Simulation summary

According to MACE-MPA-0 (machine-learned potential), Ba10SrLa in I4/mmm has a G_VRH of 5.55 GPa, an aggregate Young's modulus Y (VRH) of 14.59 GPa, a C11 of 23.26 GPa, a C12 of 4.60 GPa, a C13 of 11.66 GPa and a C33 of 15.24 GPa.
At the PBEsol level, ordered Sc0.5In0.25Ga0.25N in No. 38 shows a cell volume per atom of 13.8 Å^3/atom.